Calculated properties

Zr$_3$PtCu$_2$Zn$_3$ (space group P-62m)
functional: PET-OMat-S (machine-learned potential)
remark: doubtful: it relaxed to a cell whose proportions differ from the given one's by over 8%
E$_f$: -0.4 eV atom⁻¹